Computed values

formula & system & functional & Al-As distance [Å] \\
\hline
gaseous Al(AsH3)⁺ & singlet, cation of: (arsine)aluminium & ωB97X-D3(BJ) & 2.830 \\
gaseous Al(AsH3) & name: (arsine)aluminium & ωB97X-D3(BJ) & 2.696 \\